Simulation summary

HSE03 gives a two-dimensional crystal of GeBi2Te4 [R-3m] (1 layer) an ionization potential of 5.43 eV.
DFT (PBE) gives the (11-20) surface of Al2NP [P3m1] (15.7 Å film) an ionization potential of 4.94 eV.
DFT (PBE) gives a (010) slab of K2NaAlAs2 [Ibam] (15.1 Å film) an ionization potential of 2.03 eV.
DFT (PBEsol) gives a (110) slab of xenotime-type lutetium(III) phosphate (7.2 Å film) an ionization potential of 7.51 eV.